r2SCAN+rVV10 run on non-crystalline SiO2 with 4.1 surface OH per nm², reaction O-H* + O-SiMe2(NMe2)* → (O)2SiMe2* + HNMe2 (later ligand exchange; following O-H* + SiMe2(NMe2)2 → O-SiMe2(NMe2)* + HNMe2; the grafted Si is bonded to one O of the surface), 1.45 nm² surface cell (remark: this method missed its lab check on barriers; a lower path may exist; one patch of a glass that a learned potential made) finished: energy barrier = 0.82 eV, reverse activation energy from the adsorbed products = 0.94 eV